Calculated properties

| Formula | Method | Remark | Largest interstitial void radius, measured to the nearest nucleus [Å] |
|---|---|---|---|
| Σ51(551)[1-10] symmetric tilt GB in fcc Ir | r²SCAN | - | 2.08 |
| Ru (hcp) bicrystal with a (50-51) symmetric tilt boundary, rotation axis [1-210] | r²SCAN | - | 2.18 |
| Σ3 (22-1)/(001)[1-10] asymmetric tilt grain boundary in L12 Al3Sc | r²SCAN | - | 2.38 |
| Σ75 (7-51)[11-2] symmetric tilt grain boundary in CsCl-type RuAl | r²SCAN | may depend on the cell's size | 2.27 |